Q: What does HSE06 on r²SCAN geometries give for an In atom (bonded to 6 O at 2.05 to 2.63 Å) in amorphous In-Ga-Zn oxide (In:Ga:Zn = 2:1:1) (defect-free, quenched sample 4) (remark: such values missed their lab check, which had only other elements; a learned potential made the glass)?
A: The ¹¹⁵In NQCC (C_Q) is -223 MHz.

Task: estimate the LAK ΔSCF on r²SCAN geometries result for an In atom (neighbours O at 2.03, 2.08, 2.13 and 2.14 Å; nearest metal Zn at 2.94 Å; 2.15 Å from the defect) at an O vacancy (charge +2; the missing O was bonded to 4 In; nearest metals In at 2.1 Å, In at 2.2 Å, In at 2.4 Å, In at 2.8 Å and Zn at 3.0 Å) in amorphous indium zinc oxide with an atomic In:Zn ratio of 1:2 (remark: not checked against measurements; a learned potential made the glass; includes a lasting rearrangement of the glass; without the cell's charged background, about 0.2 eV higher per unit of positive charge).
Answer: In 3d XPS binding energy shift vs. the mean over In atoms in the defect-free film 0.54 eV

Q: What does transition-state theory on r²SCAN+rVV10 give for the reaction EtOH → OEt* + H* (by O-H scission, with the H going to the surface's N; EtOH = ethanol) on bare TiN(100) (1.16 nm² cell, gas at 10 Pa) (remark: this method missed its lab check on sticking probabilities)?
A: The activation energy of the reaction from the adsorbed state, from the local Arrhenius slope at 250 °C is 0.20 eV, the log10 of the first-order pre-exponential factor for reaction of the adsorbed species in s⁻¹ at 250 °C is 12.6, the log10[k(250 °C)/s⁻¹] for the adsorbed precursor state reacting is 10.6, the base-10 logarithm of the reverse rate coefficient in s⁻¹ at 250 °C is 10.6 and the log10 of the forward rate per site in s⁻¹ at 250 °C, ignoring the reverse reaction is 4.5.

Q: What does ωB97M-V/SMD//B3LYP-D4 with no outer waters give for the aqueous conversion of [Ge(C2O4)(OH)2(H2O)2] (octahedral, singlet, ligand bound by 2 carboxyl O) to [Ge(C2O4)(OH)2(H2O)] (trigonal bipyramidal, singlet, ligand bound by 2 carboxyl O) (balanced by liquid water; ligand, in any protonation state: oxalate) (remark: not checked against measurements)?
A: The Gibbs energy change under standard-state conditions at 25 °C is -11.2 kJ mol⁻¹.

Task: estimate the r²SCAN+rVV10 result for one Hf atom on free-standing monolayer 1T-HfS2 with one S vacancy in the upper face (at the transition state for passing through).
Answer: out-of-plane position relative to the sheet centre plane -1.29 angstrom, Bader effective charge of Hf, positive for electron loss 1.40 e, minimum Hf–S distance 2.33 angstrom, closest Hf-Hf contact 2.98 angstrom and ΔE_def(sheet) 4.84 eV

Task: estimate the r²SCAN+rVV10 result for the reaction F* + H* → HF(g) (recombinative desorption) at two neighbouring atoms of a step's edge (C-F and C-H) on otherwise H-passivated 4H-SiC(0001) surface with bilayer-high steps (periodic surface cell, 2.62 nm²) (remark: this method missed its lab check on barriers; a higher saddle may lie on the way; a spin crossing wasn't calculated; its electronic state is in doubt; other bonds change too; the surface rearranged as it relaxed).
Answer: Ea,rev (from adsorbed products) 0.85 eV

Task: estimate the r2SCAN result for an interstitial W atom (W_{i}) in hexagonal Ta2AlC (space group P6_3/mmc) (remark: not checked against measurements).
Answer: solution energy of W relative to bulk W 3.18 eV

Task: estimate the RPBE ΔSCF on r²SCAN+rVV10 geometries result for a Br atom (bonded to Al, and to 3 Cu of the surface) of intact adsorbed AlBr3 on bare (111)-oriented copper surface (at a coverage of 1.14/nm²) (remark: not checked against measurements).
Answer: Br 3d5/2 core-electron binding energy shift (ΔCEBE) relative to Br bound to Al in an isolated AlBr3 molecule once the adsorbate-free substrate's work function is added -2.67 eV

Task: estimate the HSE06 result for isolated hydrogen adatom on an unsupported 2H-MoTe2 monolayer (remark: the same atoms are lower as another defect; such sites, shapes and spins missed their lab check).
Answer: M_tot (spin only, q = +1) 0.0 μ_B, nearest-neighbour H–Mo distance in charge state +1 1.73 angstrom, H height above the top atomic layer in charge state +1 0.03 angstrom, Bader charge of H for the defect in charge state +1 -0.21 e, M_tot (spin only, q = 0) 1 μ_B and nearest-neighbour H–Mo distance in charge state 0 1.72 angstrom

Task: estimate the transition-state theory on rev-vdW-DF2//r²SCAN+rVV10 result for the reaction N-H* + HfCp(NMe2)3 → N-Hf(C5H5)(NMe2)2* + HNMe2 (HfCp(NMe2)3 = (cyclopentadienyl)tris(dimethylamido)hafnium) at a full inhibitor layer of pivalic acid (bound by tBuCOOH + NH2* → C5H9O2* + NH3; 3.4 per nm²) on amorphous Si3N4 with 4.3×10¹⁴ cm⁻² NH2 and 4.3×10¹⁴ cm⁻² NH (1.16 nm² supercell, gas pressure 10 Pa) (remark: not checked against measurements; from a constrained structure, not a true saddle; its edge-sharing tetrahedra may be unusually reactive; one patch of a glass that a learned potential made; the slab has a lower form; with estimated vibrations).
Answer: log10[k(250 °C)/s⁻¹] for the adsorbed precursor state reacting -89.9

Task: estimate the PBEsol on r²SCAN+rVV10 geometries result for SrSnO3 in its perovskite form ((001)-oriented film under 0% biaxial strain, Pnma phase, pseudocubic axes with a ≤ b) (remark: not checked against measurements).
Answer: average Born effective charge of Sr along the a axis 2.54 e, bb component of the Born effective charge tensor averaged over Sr sites 2.50 e, site-averaged BEC of Sr along c 2.54 e, average Born effective charge of Sn along the a axis 4.28 e, bb component of the Born effective charge tensor averaged over Sn sites 4.29 e and site-averaged BEC of Sn along c 4.28 e

Task: estimate the HISS result for H interstitial near the amorphous HfO2/amorphous InGaZn4O7 interface (z = 1.1 Å into a-InGaZn4O7 (z = 0 at interface 1), nearest bonded atoms 1 O at q = +1, 1 Hf and 1 Zn at q = -1) (remark: one site in one model; shallow levels aren't counted).
Answer: stable defect charge from VBM to CBM of amorphous InGaZn4O7 1 e

Q: What does ωB97M-V/C-PCM//B3LYP-D4 with no outer waters and a literature proton hydration energy give for the aqueous deprotonation with ligand loss [VO(C6H5O2)(OH)(H2O)2]⁺ → [VO(C6H5O2)(OH)2] + H2O + H⁺ (ligand, in any protonation state: catecholate) (remark: the same calculation in ωB97M-V/SMD missed its lab check)?
A: The acid dissociation exponent at 25 °C is -10.8.

Task: estimate the harmonic transition-state theory on optB88-vdW//rev-vdW-DF2 result for the dissociation of Mo(NH2)(HF)F3* into Mo(NH2)F3* and HF* on Mo/N-terminated β-Mo2N(001) (remark: the same calculation in rev-vdW-DF2 missed its lab check on barriers).
Answer: log10 of the forward rate constant in s⁻¹ at 200 °C 11.3, log10 of the forward rate constant in s⁻¹ at 300 °C 11.6 and log10 of the forward rate constant in s⁻¹ at 400 °C 11.7

Task: estimate the RPBE + harmonic transition-state theory on rescaled rev-vdW-DF2 geometries and vibrations result for inward hopping of O atoms at the Al3Sc(111) surface with Al/Sc termination (most weakly bound O adatom at a coverage of 4.6 atoms/nm² (4 per cell), the rest remaining adsorbed, from its most stable surface site to its most stable subsurface site within 2.15 Å of the surface) (remark: not checked against measurements).
Answer: log₁₀ rate constant (s⁻¹) at 200 °C 3.5, log₁₀ rate constant (s⁻¹) at 300 °C 5.1 and log₁₀ rate constant (s⁻¹) at 400 °C 6.3

Q: What does ωB97X-D3(BJ) give for the reactant complex of the gas-phase ligand exchange MoH2Cp2 + BCl3 → MoHCp2Cl + BHCl2 (singlet)?
A: The entropy minus the summed entropies of the isolated reactants, all at 1 bar and 298 K is -154.6 J/(mol K), the r(Mo–B) for the extra bond linking the two reactants is 3.03 angstrom, the Mayer bond order of the additional Mo–B bond between the two reactants is 0.15 and the net Hirshfeld charge on the first reactant moiety is 0.41 e.